Computed values

| Formula | Symmetry | Case | Theory | Remark | Result |
|---|---|---|---|---|---|
| Ba4CoTa2NbO12 | R-3m | - | r²SCAN | the magnetic order is undecided | net magnetic moment 0.1 μB/atom |
| Cd(OH)F | P212121 | - | derived from HSE06, and from the study of self-trapping (r²SCAN+rVV10, with the carrier's self-interaction removed), with any spin-orbit correction | - | calculated band gap, with any spin-orbit shift, less the depth of the self-trapped hole's level 2.46 eV |
| hexagonal C2GeNb3 | P6_3/mmc, No. 194 | - | r²SCAN | - | formation energy -0.6 eV/atom |
| Na2Li4SbAs | I41/amd | - | HSE06 | - | volume 18 Å³/atom |
| CsCl-type ReTi | - | (110) face | PBEsol | - | work function 4.7 eV |
| cubic Al3Pa | Pm-3m, No. 221 | compare: structure | RPBE against the same structure relaxed again | - | energy in RPBE above the lower structure in its try's report 15 meV per atom |
| tetragonal Ag2Ba3Lu2O5Te2 | I4/mmm, No. 139 | - | SCAN | - | volume 21 Å³/atom |
| tetragonal Mg3SSe2 | I-4m2, No. 119 | - | r²SCAN+rVV10 | - | calculated least direct gap 3.44 eV |